Calculated properties

According to HSE06 hybrid DFT, ZnV4GaC2 (P-6m2) (on the lattice of MgV4GaC2) has an electronic density of states near the Fermi level (within about 0.2 eV) of 0.356 states/eV per atom.
At the r2SCAN meta-GGA level, Ag3TlBi2O6 (C2/m) shows a cell volume per atom of 17.7 Å^3/atom.
At the SevenNet-0 (machine-learned potential) level, In2PAs (P3m1) (-1.2% biaxial strain in the (0001) plane) shows a cell volume per atom of 27.4 Å^3/atom.
At the HSE06 hybrid DFT level, SrSnC (P4/nmm) shows a formation energy of 0.42 eV atom⁻¹.